At the SevenNet-0 (machine-learned potential) level, LiHg5O3F5 in R3m shows a lowest optical phonon at the zone centre (negative if imaginary) of 28.06 cm⁻¹.
According to GGA-PBE, TiAl2 in Fm-3m, No. 225 (with the lattice vectors of PtAl2) has a lowest optical phonon at the zone centre (negative if imaginary) of 287.7 cm⁻¹.
At the GGA-PBEsol level, berlinite (AlPO4) in P3121 (+1.5% uniaxial strain along [11-20]) (remark: doubtful) shows a hole mass (harmonic mean over directions) of 4.044 m_e.
According to r²SCAN, orthorhombic tridymite (SiO2) in C2221 (+3% uniaxial strain along [010]) has a mean electron mass of 0.56 electron masses. When SiO2 (amorphous) is measured, the electron mass is 0.5 m_e (film, tunnelling effective mass, thermally grown thin oxide, Fowler-Nordheim tunnelling).
At the GGA-PBE level, YZn3C2 in P6/mmm shows a density of 6.476 g/cm³, a mean distance to the nearest neighbour of 2.380 Å, a lattice constant a of 5.241 Å, a lattice constant c of 3.332 Å and a mean distance from the Y site to its 20 nearest neighbours of 3.104 Å.
At the WC level, FeNi5 in P-3m1 (at 8 GPa) shows a density of states within about 0.2 eV of the Fermi level of 1.327 states/eV per atom, a spin polarisation near the Fermi level of -73.76 % and a largest spin moment on one atom of 2.557 μB.
According to PET-OMAD-S (machine-learned potential), rock-salt PbS has a shear modulus (Hill average) of 25.15 GPa, a Young's modulus (Hill average) of 65.17 GPa, an elastic constant C11 of 136.3 GPa, an elastic constant C12 of 11.54 GPa, an elastic constant C44 of 12.22 GPa and a Poisson's ratio (Hill average) of 0.296. Experiment gives PbS (Fm-3m) a shear modulus of 34.3 GPa (isotropic-solid value), a Young's modulus of 70.2 GPa (300 K, ultrasonic pulse-echo), a C11 of 127 GPa (galena, single crystal, 298 K), a C12 of 29.8 GPa (cubic), a C44 of 25 GPa (galena, single crystal, 298 K) and a Poisson's ratio of 0.27 (polycrystal, PECS sintered).
At the DFT-LDA level, Al3B3N5As in Amm2, No. 38 shows an energy of formation of -0.73 eV per atom.
At the DFT-LDA level, V3Fe3Co2 in P-4m2 shows a calculated band gap of 0.00 eV.
According to GGA-PBE, InGa3N3As in P3m1, No. 156 has an energy of formation of -0.07 eV per atom.
At the GGA-PBE level, a sheet of WMoS4 (-1% biaxial strain in its plane) shows a mean electron mass of 0.45 electron masses.
According to GGA-PBEsol, C3Si2 in R3m, No. 160 (remark: without LO-TO splitting) has a top optical phonon of 1107 cm⁻¹.
At the MACE-MPA-0+D3(BJ) (machine-learned potential) level, ordered Sc0.25In0.75N in Pm-3m, No. 221 (-4.5% biaxial strain in (001), no Poisson relaxation) (remark: without LO-TO splitting) shows a top optical phonon of 580 cm⁻¹.
At the GGA-PBEsol level, ScAl5N6 in C2/m, No. 12 shows a volume of 8.8 Å³ per atom.
At the GGA-PBEsol level, MnCoPtNi in Pmm2 (remark: doubtful) shows a net moment of 1.33 μB per atom.
At the r²SCAN level, ordered Ge0.5Si0.5O2 in I-4, No. 82 (biaxially strained by +1.2% in the (110) plane) shows a volume of 15.6 Å³ per atom.